{"formula": "Mn5ZnCl12", "sg": "C2/m", "xc": "r2SCAN+U+rVV10", "electron mass within layers [m_e]": 1.1, "electron density of states mass [m_e]": 2.5, "effective density of conduction states at 300 K [per cm³]": 9.9e+19, "distance to the next conduction band of its spin [eV]": 0.33, "distance to the conduction bottom of the other spin [eV]": 0.07, "hole mass [m_e]": 2.8}
{"formula": "Ni(NO3)2·2H2O", "sg": "P2_1/c", "xc": "r2SCAN+U+rVV10", "electron mass within layers [m_e]": 10, "electron density of states mass [m_e]": 6.0, "effective density of conduction states at 300 K [per cm³]": 3.6e+20, "distance to the next conduction band of its spin [eV]": 0.00, "distance to the conduction bottom of the other spin [eV]": 0.07, "hole mass [m_e]": 3.0}
{"formula": "Bi4Se3S3", "sg": "Pmc21", "xc": "r2SCAN+rVV10", "electron mass within layers [m_e]": 0.67, "electron density of states mass [m_e]": 1.1, "effective density of conduction states at 300 K [per cm³]": 3e+19, "distance to the next conduction band [eV]": 0.08, "hole mass [m_e]": 1.0, "hole mass within layers [m_e]": 0.85}
{"formula": "SnKH", "sg": "P2_1/m", "xc": "r2SCAN+rVV10", "electron mass within layers [m_e]": 0.15, "electron density of states mass [m_e]": 0.36, "effective density of conduction states at 300 K [per cm³]": 5.4e+18, "distance to the next conduction band [eV]": 1.17, "hole mass [m_e]": 0.63, "hole mass within layers [m_e]": 2.3}
{"formula": "ThBrCl3", "sg": "Cmcm", "xc": "r2SCAN+rVV10", "electron mass within layers [m_e]": 2.2, "electron density of states mass [m_e]": 5.0, "effective density of conduction states at 300 K [per cm³]": 2.8e+20, "distance to the next conduction band [eV]": 0.00, "hole mass [m_e]": 4.7, "hole mass within layers [m_e]": 4.2}
{"formula": "Ta2MnS6", "sg": "C2/m", "xc": "r2SCAN+rVV10", "electron mass within layers [m_e]": 1.9, "electron density of states mass [m_e]": 4.9, "effective density of conduction states at 300 K [per cm³]": 2.8e+20, "distance to the next conduction band of its spin [eV]": 0.17, "hole mass [m_e]": 3.5, "hole mass within layers [m_e]": 2.5}
{"formula": "Y2MoTe3O12", "sg": "Pnma", "xc": "r2SCAN+rVV10", "electron mass within layers [m_e]": 1.5, "electron density of states mass [m_e]": 3.5, "effective density of conduction states at 300 K [per cm³]": 1.7e+20, "distance to the next conduction band [eV]": 0.00, "hole mass [m_e]": 3.3, "hole mass within layers [m_e]": 2.4}
{"formula": "LiH2At", "sg": "Cmcm", "xc": "r2SCAN+rVV10", "electron mass within layers [m_e]": 0.40, "electron density of states mass [m_e]": 0.90, "effective density of conduction states at 300 K [per cm³]": 2.1e+19, "distance to the next conduction band [eV]": 0.41, "hole mass [m_e]": 1.5, "hole mass within layers [m_e]": 2.2}
{"formula": "MoAg2TlBr8", "sg": "P-1", "xc": "r2SCAN+U+rVV10", "electron mass within layers [m_e]": 1.8, "electron density of states mass [m_e]": 2.0, "effective density of conduction states at 300 K [per cm³]": 7e+19, "distance to the next conduction band of its spin [eV]": 0.27, "hole mass [m_e]": 2.9, "hole mass within layers [m_e]": 2.5}
{"formula": "TaO2At", "sg": "Cmcm", "xc": "r2SCAN+rVV10", "electron mass within layers [m_e]": 0.32, "electron density of states mass [m_e]": 1.2, "effective density of conduction states at 300 K [per cm³]": 3.3e+19, "distance to the next conduction band [eV]": 0.34, "hole mass [m_e]": 0.60, "hole mass within layers [m_e]": 0.46}
{"formula": "MnPS3", "sg": "C2/m", "xc": "r2SCAN+rVV10", "electron mass within layers [m_e]": 0.83, "electron density of states mass [m_e]": 2.6, "effective density of conduction states at 300 K [per cm³]": 1e+20, "distance to the next conduction band of its spin [eV]": 0.53, "hole mass [m_e]": 2.2, "hole mass within layers [m_e]": 2.6}
{"formula": "K2H4TeO6", "sg": "C2/c", "xc": "r2SCAN+rVV10", "electron mass within layers [m_e]": 0.61, "electron density of states mass [m_e]": 0.58, "effective density of conduction states at 300 K [per cm³]": 1.1e+19, "distance to the next conduction band [eV]": 1.40, "hole density of states mass [m_e]": 30, "effective density of valence states at 300 K [per cm³]": 4.2e+21}
{"formula": "HfTeSe4", "sg": "C2/m", "xc": "r2SCAN+rVV10", "electron mass within layers [m_e]": 0.15, "electron density of states mass [m_e]": 0.24, "effective density of conduction states at 300 K [per cm³]": 3e+18, "distance to the next conduction band [eV]": 0.31, "hole mass [m_e]": 0.23, "hole mass within layers [m_e]": 0.18}
{"formula": "BiCmI6", "sg": "C2", "xc": "r2SCAN+rVV10", "electron mass within layers [m_e]": 19, "electron density of states mass [m_e]": 11, "effective density of conduction states at 300 K [per cm³]": 9.3e+20, "distance to the next conduction band of its spin [eV]": 0.01, "distance to the conduction bottom of the other spin [eV]": 0.30, "hole mass [m_e]": 1.7}
{"formula": "HoO2H2Cl", "sg": "P2_1/m", "xc": "r2SCAN+rVV10", "electron mass within layers [m_e]": 1.1, "electron density of states mass [m_e]": 1.0, "effective density of conduction states at 300 K [per cm³]": 2.6e+19, "distance to the next conduction band [eV]": 0.79, "hole mass [m_e]": 1.6, "hole mass within layers [m_e]": 1.2}
{"formula": "C16H16CoN2O4", "sg": "P-1", "xc": "r2SCAN+rVV10", "electron mass within layers [m_e]": 1.7, "electron density of states mass [m_e]": 2.6, "effective density of conduction states at 300 K [per cm³]": 1e+20, "distance to the next conduction band of its spin [eV]": 0.07, "hole density of states mass [m_e]": 19, "effective density of valence states at 300 K [per cm³]": 2.1e+21}